Calculated properties

HSE06 gives ULiRbSe3 [P2_1/m, No. 11] a calculated band gap of 2.3 eV.
HSE06 gives ThK2I6 [P-31m, No. 162] a calculated band gap of 4.3 eV.
HSE06 predicts that UBi2Cs2S6 [C2/m, No. 12] has a calculated band gap of 2.7 eV.
HSE06 predicts that C14H12O5S [P-1, No. 2] has a calculated band gap of 4.0 eV.
r²SCAN gives AuMoV14 [P4/mmm, No. 123] a calculated band gap of 0.0 eV.
r²SCAN predicts that Ta3PdN [Cmcm] has a calculated band gap of 0.0 eV.
r²SCAN predicts that Ni9BaAs5 [P6_3/mmc, No. 194] has a calculated band gap of 0.0 eV.
HSE06 predicts that C11H11CuN3O8 [P-1, No. 2] has a calculated band gap of 3.0 eV.
HSE06 predicts that Ir7Rh2La3 [R-3m, No. 166] has a calculated band gap of 0.0 eV.
r²SCAN gives InAuAg2Mg2Sc2 [P-4m2, No. 115] a calculated band gap of 0.0 eV.
HSE06 gives WNbRbO6 [Imma, No. 74] a calculated band gap of 4.1 eV.
r2SCAN+rVV10 gives Sn2BeBr6 [C2/c, No. 15] a calculated band gap of 3.2 eV.
HSE06 gives MoW2YO8 [P2/c, No. 13] a calculated band gap of 1.6 eV.
HSE06 predicts that SrSeO3 [P2_1/m, No. 11] has a calculated band gap of 5.2 eV.
r²SCAN predicts that Ga4Au3RhY2 [P-4m2, No. 115] has a calculated band gap of 0.0 eV.
HSE06 predicts that GaFe4Nb [F-43m, No. 216] has a calculated band gap of 0.0 eV.